Computed values

Formula, System, Method, Remark, Vertical ionisation energy (VIE) [eV], IE_ad [eV], Adiabatic EA [eV], First VDE of the corresponding monoanion [eV]
gaseous ZnCl2(thf), name: dichloro(tetrahydrofuran)zinc, B2GP-PLYP-D3(BJ)//ωB97X-D3(BJ), not checked against measurements, 10.52, 9.75, 0.52, 1.95